Computed values

According to rev-vdW-DF2, the reaction Ni(dmap)2* → Ni(dmap)* + dmap* on Ni/Si-terminated NiSi(111) precovered with 3.9 I per nm² (1.54 nm² cell, dmap: 1-dimethylamino-2-propoxide) has a stretched Ni-O bond length in the TS geometry (bond breaking) of 2.88 angstrom, a TS imaginary mode frequency with a frozen slab (absolute value) of 82 1/cm, a Q_ads^TS (Bader, net) of -1.70 e and a zero-point energy correction to the forward activation energy of -0.01 eV.